First-principles data

Calculations on tetragonal ScSbSe (space group P4/nmm) (+4.5% uniaxial strain along [001], other dimensions held) with r²SCAN (remark: without LO-TO splitting) yield an ω_max(Γ) of 242 cm^-1.

With r²SCAN, we obtain for HgCd3S2Te2 (space group P3m1) (on the lattice of HgZn3S2Te2) (remark: without LO-TO splitting) an ω_max(Γ) of 336 cm^-1.

With PBEsol, we obtain for tetragonal MgY2Ag (space group P4/mmm) (remark: without LO-TO splitting) an ω_max(Γ) of 229 cm^-1.

With PBEsol, we obtain for hexagonal Fe3MgSn2 (space group P6/mmm) (remark: without LO-TO splitting) an ω_max(Γ) of 342 cm^-1.